Simulation summary

IrRhAl4, (010) film, about 7 Å thick (on the ordered crystal's own axes), with Co for the outermost Al by DFT-LDA (remark: doubtful) -> spin polarisation near the Fermi level -60.35 %
Rh2Pd (I4/mmm), Ni-on-Rh substitution, 1 of 18 replaced by r2SCAN+rVV10 -> spin polarisation near the Fermi level 4.87 %, net spin magnetisation per cell 11.3 μ_B, largest local magnetic moment (spin contribution) 1.117 μ_B